Simulation summary

Q: What does r2SCAN with spin–orbit coupling give for WYN3 in R3c?
A: The intrinsic Seebeck coefficient at 900 K with DOS scattering is -754 μV K⁻¹.

Task: estimate the r2SCAN+rVV10 result for AsS2 in P21 (at 300 K).
Answer: median mean free path (MFP) of heat-conducting phonons 26 nm, median phonon group velocity (heat-carrying modes) 1.9 km s⁻¹ and median relaxation time τ of the heat carriers 12 ps

Q: What does r²SCAN give for YNiSb in F-43m?
A: The directionally averaged linear thermal expansion coefficient αL at 1000 K is 11.6 ppm/°C and the directionally averaged linear thermal expansion coefficient αL at 1300 K is 11.6 ppm/°C.

Task: estimate the r2SCAN+rVV10 result for zinc blende CdSe.
Answer: cv at 298 K 0.251 J/(g K)

Q: What does r2SCAN and r2SCAN+rVV10 give for β-AlCuCl4?
A: The electronic part of the relative permittivity (εel) is 3.01, the ionic contribution to the dielectric constant is 1.42, the index of refraction is 1.73, the refractive index anisotropy (Δn) is 0.036, the R (below Eg) is 0.072 and the electronic polarizability αe is 13.5 Å³ per formula unit.

Q: What does r²SCAN give for NiNdP in P63/mmc?
A: The nearest-neighbour bond length d(Ni–P) is 2.28 Å, the nearest-neighbour bond length d(Nd–Ni) is 3.05 Å and the nearest-neighbour bond length d(Nd–P) is 3.05 Å.

Q: What does r2SCAN with spin–orbit coupling give for holes in the valence band of kesterite ZnCu2GeS4 in I-4 (remark: The undoped crystal's own electrons and holes change the coefficient by 10 μV/K or more up to 10¹⁸ per cm³ at 900 K, and the second set's often at heavier doping and lower temperature too. Those values hang on the gap, and on giving electrons and holes the same relaxation time. r2SCAN usually makes a gap too narrow. HSE06 gives these bands a gap of 1.91 eV)?
A: The maximum PF/τ at room temperature with a Seebeck coefficient of at least 100 μV/K in magnitude is 17 ×10¹⁰ W/(m K² s).

Q: What does r²SCAN give for Na2Cd(SO4)2 in C2/c?
A: The electron polaron coupling constant α is 4.25, the binding energy of the electron polaron is 178 meV, the e⁻ polaron eff. mass is 1.6 m_e, the hole Fröhlich coupling constant is 9.70 and the effective LO phonon energy ħω_LO is 39 meV.